[GW (G₀W₀@PBE)] BaCaFeH6 [F-43m]: calculated band gap = 2.20 eV